Computed values

Formula & System & Theory & Remark & Result \\
\hline
reaction Ru(C2H5)Cp(CO)2* → Ru(cyclo[CCHCHCHCH])(C2H5)(CO)2* + H* on Ru(10-15) precovered with 4.1 C2H5 per nm² & periodic surface cell of 1.69 square nanometres & RPBE//rev-vdW-DF2 & the barrier may be far too high, as the path may not begin at the reactant's lowest pose; any barrier to entering the layer is left out & energy of the transition state relative to the gas-phase reactant 2.59 eV \\
the reaction MoF6* → MoF5* + F* on Si-terminated tetragonal MoSi2(112) precovered with 7.3 F per nm² & 1.24 nm² cell & rev-vdW-DF2 & this method missed its lab check on clean surfaces' barriers; the surface itself rearranges; the layer rearranges into a higher form than its reference, and a lower one may exist; may include a further rebuilding of the surface; any barrier to entering the layer is left out; the saddle is mainly another motion than the bond's breaking & energy of the transition state relative to the gas-phase reactant -0.50 eV \\
hydrogen loss from adsorbed SiH2Cl2 (SiH2Cl2* → SiHCl2* + H*) on the Si-terminated C54-TiSi2(111) slab carrying 4.4 preadsorbed CH3CH(CH3)O/nm² & periodic surface cell of 1.36 square nanometres & optB88-vdW//rev-vdW-DF2 & the same calculation in rev-vdW-DF2 missed its lab check on clean surfaces' barriers; the layer has a lower arrangement that the search missed; the surface itself rearranges; counts from the reactant's rearranged layer; the top may be too high, as its layer is in a higher form than the reactant's; the search may have missed a lower arrangement of the layer; getting through the layer probably has a higher barrier & energy of the transition state relative to the gas-phase reactant 0.87 eV \\
dissociation of adsorbed MoO2Cl2 into adsorbed MoO2Cl and Cl on the O-covered, Si-terminated Mo3Si(110) surface (11.8 O nm⁻²) & periodic surface cell of 1.35 square nanometres & optB88-vdW//rev-vdW-DF2 & the same calculation in rev-vdW-DF2 missed its lab check on clean surfaces' barriers; the layer has a lower arrangement that the search missed; the surface itself rearranges; the layer rearranges into a higher form than its reference, and a lower one may exist; any barrier to entering the layer is left out & energy of the transition state relative to the gas-phase reactant -0.86 eV \\
SiH2Cl2* → SiH2Cl* + Cl* on the Si-terminated NiSi2(111) surface with 1.7 PF3/nm² preadsorbed & periodic surface cell of 1.15 square nanometres & optB88-vdW//rev-vdW-DF2 & the same calculation in rev-vdW-DF2 missed its lab check on clean surfaces' barriers; any barrier to entering the layer is left out; only an estimate, as no saddle converged & energy of the transition state relative to the gas-phase reactant -0.02 eV \\
HCOOH* dissociation into HCO* and OH* on Rh(211) with 2.8 preadsorbed CH2CHCH2 per nm² & periodic surface cell of 1.07 square nanometres & optB88-vdW//rev-vdW-DF2 & the same calculation in rev-vdW-DF2 missed its lab check on clean surfaces' barriers; the layer rearranges into a higher form than its reference, and a lower one may exist; any barrier to entering the layer is left out & energy of the transition state relative to the gas-phase reactant -0.16 eV \\
the reaction CH3OH* → CH3O* + H* on Mo(110) precovered with 2.9 (CH3)3CN per nm² & 1.75 nm² cell & optB88-vdW//rev-vdW-DF2 & the same calculation in rev-vdW-DF2 missed its lab check on clean surfaces' barriers; any barrier to entering the layer is left out & energy of the transition state relative to the gas-phase reactant -0.31 eV \\
reaction Ni(iPr-dad)2* → Ni(CH3CH(CH3)NCHCHNC(CH3)CH3)(iPr-dad)* + H* on Ni/Si-terminated NiSi(111) precovered with 1.3 N(CH3)2 per nm² & 1.54 nm² cell, iPr-dad: 1,4-diisopropyl-1,4-diazabutadiene & optB88-vdW//rev-vdW-DF2 & the same calculation in rev-vdW-DF2 missed its lab check on clean surfaces' barriers; any barrier to entering the layer is left out & energy of the transition state relative to the gas-phase reactant -1.05 eV \\
RuF5* → RuF4* + F* on the Al-terminated RuAl(100) surface with 4.7 C2H5/nm² preadsorbed & periodic surface cell of 1.07 square nanometres & RPBE//rev-vdW-DF2 & the layer rearranges into a higher form than its reference, and a lower one may exist & energy of the transition state relative to the gas-phase reactant -5.10 eV; energy of the transition state less that on the clean surface, both relative to the gas 2.11 eV \\
reaction TiI4* → TiI3* + I* on Al-terminated γ-TiAl(110) precovered with 17.5 Al per nm² & periodic surface cell of 1.37 square nanometres & RPBE//rev-vdW-DF2 & DFT didn't follow the whole path & energy of the transition state relative to the gas-phase reactant -0.56 eV \\
reaction Ir(Me-amd)(CO)2* → Ir(CH3NC(CH3)NCH2)(CO)2* + H* on Ir(111) precovered with 1.9 Me-amd per nm² & 1.61 nm² cell, Me-amd: N,N'-dimethylacetamidinate & RPBE//rev-vdW-DF2 & - & energy of the transition state relative to the gas-phase reactant 0.98 eV; energy of the transition state less that on the clean surface, both relative to the gas 1.16 eV \\
AlI3(ad) → AlI2(ad) + I(ad) on Al/Ni-terminated NiAl(110) precovered with 7.5 × 10¹⁴ Cl atoms/cm² & periodic surface cell of 0.94 square nanometres & rev-vdW-DF2 & this method missed its lab check on clean surfaces' barriers; the saddle has no imaginary mode on a rigid slab; any barrier to entering the layer is left out & energy of the transition state relative to the gas-phase reactant -0.80 eV \\
elementary step WOF4* → WOF3* + F* on the Si termination of tetragonal WSi2(112) at 5.6 nm⁻² I precoverage & periodic surface cell of 1.24 square nanometres & RPBE//rev-vdW-DF2 & the layer has a lower arrangement that the search missed; the surface itself rearranges; the layer rearranges into a higher form than its reference, and a lower one may exist; may include a further rebuilding of the surface & energy of the transition state relative to the gas-phase reactant 1.97 eV \\
the reaction CH3CH2CH3* → CH3CHCH3* + H* on Al/Cu-terminated η2-CuAl(001) (axes b < c < a) & - & RPBE//rev-vdW-DF2 & - & energy of the transition state relative to the gas-phase reactant 1.72 eV \\
dissociation of adsorbed SiH3Cl into adsorbed SiH2Cl and H on the Cl-covered, Si-terminated CoSi2(111) surface (9.9 Cl nm⁻²) & periodic surface cell of 1.12 square nanometres & r2SCAN+rVV10//rev-vdW-DF2 & the same calculation in rev-vdW-DF2 missed its lab check on clean surfaces' barriers; the layer has a lower arrangement that the search missed; the surface itself rearranges; the layer rearranges into a higher form than its reference, and a lower one may exist; may include a further rebuilding of the surface; DFT didn't follow the whole path & energy of the transition state relative to the gas-phase reactant 1.79 eV \\
SiH3N(CH3)2* → SiH2N(CH3)2* + H* on the Si-terminated NbSi2(10-12) surface with 3.9 CH3O/nm² preadsorbed & periodic surface cell of 1.53 square nanometres & rev-vdW-DF2 & this method missed its lab check on clean surfaces' barriers; the layer rearranges into a higher form than its reference, and a lower one may exist & energy of the transition state relative to the gas-phase reactant -1.06 eV; energy of the transition state less that on the clean surface, both relative to the gas 0.58 eV \\
reaction Cu(hfac)(cod)* → Cu(CF3C(O)CC(CF3)O)(cod)* + H* on Al-terminated θ-CuAl2(001) precovered with 13.7 H per nm² & 1.83 nm² cell, cod: 1,5-cyclooctadiene, hfac: hexafluoroacetylacetonate & r2SCAN+rVV10//rev-vdW-DF2 & the same calculation in rev-vdW-DF2 missed its lab check on clean surfaces' barriers; the surface itself rearranges; the layer rearranges into a higher form than its reference, and a lower one may exist; may include a further rebuilding of the surface & energy of the transition state relative to the gas-phase reactant 0.04 eV \\
reaction H2* → 2 H* on Si-terminated PtSi(011) (axes b < a < c) precovered with 12.7 Pt per nm² & periodic surface cell of 1.58 square nanometres & rev-vdW-DF2 & this method missed its lab check on clean surfaces' barriers; the layer has a lower arrangement that the search missed; the surface itself rearranges; counts from the reactant's rearranged layer; the layer is metastable & energy of the transition state relative to the gas-phase reactant -0.15 eV \\